A neutral O interstitial in α-quartz GeO2 [#154] (27 atoms per supercell) was studied in DFT-PBEsol, where its maximum displacement of a host atom from its unrelaxed position equals 0.935 Å.
Within DFT-PBE, a neutral Li interstitial in ordered Mg0.5Cd0.25Zn0.25Te [#156] (32 atoms per supercell) is found to have a maximum displacement of a host atom from its unrelaxed position of 0.105 Å.
A neutral Mo interstitial in ordered W0.75Mo0.25STe [#156] (36 atoms per supercell) was studied in rev-vdW-DF2, where its maximum displacement of a host atom from its unrelaxed position equals 1.042 Å.
A neutral W interstitial in ordered W0.5Mo0.5O2 [#187] (24 atoms per supercell) was studied in PBE+D3(BJ), where its maximum displacement of a host atom from its unrelaxed position equals 0.216 Å.
Within DFT-PBE, a neutral H interstitial in AgAl [#59] (32-atom simulation cell, -1.2% equibiaxial strain parallel to (010)) is found to have a maximum displacement of a host atom from its unrelaxed position of 0.191 Å.
A neutral B interstitial in BGa2P3 [#9] (36 atoms per supercell) was studied in DFT (LDA), where its maximum displacement of a host atom from its unrelaxed position equals 0.687 Å.
A neutral N vacancy defect (next to 1 Si) in N2SiZn [#160] (28 atoms per supercell) was studied in DFT-PBE, where its maximum displacement of a host atom from its unrelaxed position equals 0.276 Å.
A neutral Si interstitial in AlC4Hf6Si [#187] (36 atoms per supercell) was studied in DFT-PBE, where its maximum displacement of a host atom from its unrelaxed position equals 0.477 Å.
A neutral O vacancy defect (6-fold site) in orthorhombic perovskite KNbO3 (30 atoms per supercell) was studied in DFT-PBE, where its maximum displacement of a host atom from its unrelaxed position equals 0.372 Å.
A neutral H interstitial in NiO6Sr2Te [#87] (30 atoms per supercell) was studied in DFT-PBE, where its maximum displacement of a host atom from its unrelaxed position equals 0.202 Å.
A neutral Ar interstitial in wurtzite InAs [P63mc] (36-atom cell) was studied in DFT (r2SCAN), where its maximum displacement of a host atom from its unrelaxed position equals 0.166 Å.
Within DFT-PBEsol, a neutral F interstitial in Ge3N4 [#220] (28 atoms per supercell) is found to have a maximum displacement of a host atom from its unrelaxed position of 0.249 Å.
Within DFT-PBE, a neutral Cu interstitial in ordered Ge0.2Si0.8 [#8] (30 atoms per supercell) is found to have a maximum displacement of a host atom from its unrelaxed position of 0.061 Å.
Within DFT-PBEsol, a neutral Ge interstitial in ordered Sn0.8Ge0.2S0.6Te0.4 [#8] (30 atoms per supercell) is found to have a maximum displacement of a host atom from its unrelaxed position of 0.994 Å.
Within DFT-PBE, a neutral O interstitial in Ga2AlN3 [I-4m2] (30-atom cell) is found to have a maximum displacement of a host atom from its unrelaxed position of 0.616 Å.
Within DFT-PBEsol, a neutral Cu interstitial in Mn2O3 [#206] (40 atoms per supercell) is found to have a maximum displacement of a host atom from its unrelaxed position of 0.172 Å.
Within rev-vdW-DF2, a neutral Ge interstitial in GeSb2Te4 [R3m] (28-atom cell) is found to have a maximum displacement of a host atom from its unrelaxed position of 0.362 Å.
A neutral N interstitial in fcc Co (27 atoms per supercell) was studied in DFT-PBEsol, where its maximum displacement of a host atom from its unrelaxed position equals 0.083 Å.
Within DFT-PBEsol, a neutral B vacancy defect (4-fold site) in B2NP [#156] (36 atoms per supercell) is found to have a maximum displacement of a host atom from its unrelaxed position of 0.182 Å.
Within DFT-PBEsol, a neutral Si interstitial in Ge5Si [#156] (24 atoms per supercell) is found to have a maximum displacement of a host atom from its unrelaxed position of 1.513 Å.
A neutral Se vacancy in SrTiO2Se [P4mm] (30-atom cell) was studied in DFT-PBEsol, where its maximum displacement of a host atom from its unrelaxed position equals 0.123 Å.
A neutral Li interstitial in HfNbS4 [P-3m1] (24-atom cell) was studied in r2SCAN+D3(BJ), where its maximum displacement of a host atom from its unrelaxed position equals 0.148 Å.
A neutral B vacancy defect (site 2 of 2) in B2FeNi [#119] (32 atoms per supercell) was studied in DFT-PBEsol, where its maximum displacement of a host atom from its unrelaxed position equals 0.087 Å.
Within DFT-PBEsol, a neutral O vacancy (4-fold site) in Sr2HfSnO6 [I4/m] (30-atom cell) is found to have a maximum displacement of a host atom from its unrelaxed position of 0.318 Å.